Computed values

HSE03 run on Ni4Zn3Al (space group I4/mmm), pressure: 7.5 GPa finished: lowest q = 0 optical phonon frequency ν_opt (minus sign if imaginary) = 170.2 cm⁻¹
DFT (PBEsol) run on Cs2LiAgThO4 (space group Cm) finished: lowest q = 0 optical phonon frequency ν_opt (minus sign if imaginary) = 47.53 cm⁻¹, mean high-frequency relative permittivity = 4.406, n_avg (long-wavelength limit, mean over directions) = 2.099
r2SCAN meta-GGA run on Pb2Sn2HgS5 (space group Cm), (010) biaxial strain, ε = -0.75% finished: lowest q = 0 optical phonon frequency ν_opt (minus sign if imaginary) = 25.72 cm⁻¹
DFT (PBEsol) run on FrRbAg2Te2 (space group P-3m1) finished: lowest q = 0 optical phonon frequency ν_opt (minus sign if imaginary) = 34.77 cm⁻¹
r2SCAN meta-GGA run on TaNbAsP (space group Pmm2) finished: lowest q = 0 optical phonon frequency ν_opt (minus sign if imaginary) = 72.46 cm⁻¹
r2SCAN meta-GGA run on monoclinic HfMo2O8 (space group C2/c), -1.5% uniaxial deformation along [100] finished: lowest q = 0 optical phonon frequency ν_opt (minus sign if imaginary) = 70.91 cm⁻¹
HSE06 hybrid DFT run on TiCu (space group Pmma) (remark: doubtful) finished: lowest q = 0 optical phonon frequency ν_opt (minus sign if imaginary) = 61.86 cm⁻¹
r2SCAN+D3(BJ) run on TiMoS4 (space group R3m), -1.6% uniaxial deformation along [1-100] finished: lowest q = 0 optical phonon frequency ν_opt (minus sign if imaginary) = 32.24 cm⁻¹
r2SCAN meta-GGA run on CrCu2Pd (space group P4/mmm) finished: lowest q = 0 optical phonon frequency ν_opt (minus sign if imaginary) = 148.8 cm⁻¹
DFT (PBEsol) run on HgGaAlS3Se (space group P1), (010) biaxial strain, ε = -3% finished: lowest q = 0 optical phonon frequency ν_opt (minus sign if imaginary) = 51.48 cm⁻¹, mean high-frequency relative permittivity = 7.148, n_avg (long-wavelength limit, mean over directions) = 2.674
HSE06 hybrid DFT run on In2Ga2AlAs5 (space group I-4m2), (001) biaxial strain, ε = -0.8% finished: lowest q = 0 optical phonon frequency ν_opt (minus sign if imaginary) = 50.02 cm⁻¹
BEEF-vdW run on SrGaSb (space group P3m1) finished: lowest q = 0 optical phonon frequency ν_opt (minus sign if imaginary) = 100.0 cm⁻¹
PET-OMAD-S (machine-learned potential) run on HgMg2S2Se (space group R3m) finished: lowest q = 0 optical phonon frequency ν_opt (minus sign if imaginary) = 35.17 cm⁻¹
DFT (PBEsol) run on In3Ga2P2Sb3 (space group R3m), -0.5% uniaxial deformation along [0001] finished: lowest q = 0 optical phonon frequency ν_opt (minus sign if imaginary) = 26.60 cm⁻¹
DFT (PBEsol) run on TiIr7 (space group Fm-3m), -1% biaxial strain in the (001) plane finished: lowest q = 0 optical phonon frequency ν_opt (minus sign if imaginary) = 103.8 cm⁻¹
PET-OMAD-S (machine-learned potential) run on Ca2Pd2Cu (space group Immm) finished: lowest q = 0 optical phonon frequency ν_opt (minus sign if imaginary) = 81.34 cm⁻¹
r2SCAN meta-GGA run on HfNbCr4 (space group F-43m) finished: lowest q = 0 optical phonon frequency ν_opt (minus sign if imaginary) = 175.2 cm⁻¹
r2SCAN meta-GGA run on ordered Hg0.25Mg0.75Te (space group Amm2) finished: lowest q = 0 optical phonon frequency ν_opt (minus sign if imaginary) = 24.20 cm⁻¹
HSE06 hybrid DFT run on YRhGe3 (space group I4mm) finished: lowest q = 0 optical phonon frequency ν_opt (minus sign if imaginary) = 93.34 cm⁻¹
GFN1-xTB (tight binding) run on ordered Si0.5Ge0.125Sn0.375 (space group Pmm2) finished: lowest q = 0 optical phonon frequency ν_opt (minus sign if imaginary) = 38.41 cm⁻¹
r2SCAN meta-GGA run on Pd2CoNi (space group C2/m) finished: lowest q = 0 optical phonon frequency ν_opt (minus sign if imaginary) = 120.0 cm⁻¹
DFT (PBEsol) run on Zr2CdZn6 (space group P6/mmm) finished: lowest q = 0 optical phonon frequency ν_opt (minus sign if imaginary) = 80.51 cm⁻¹
DFT (PBEsol) run on MnO (space group P4_2/mmc) (remark: not the ground state) finished: lowest q = 0 optical phonon frequency ν_opt (minus sign if imaginary) = 202.5 cm⁻¹
DFT (PBEsol) run on MgNiO2 (space group P4/mmm) (remark: doubtful) finished: lowest q = 0 optical phonon frequency ν_opt (minus sign if imaginary) = 212.6 cm⁻¹